Calculated properties

- tetragonal LuRu2Ga2B (P4/mmm): r2SCAN meta-GGA c-axis resistivity scaling figure of merit (ρ0λ) 25.14 10⁻¹⁶ Ω m²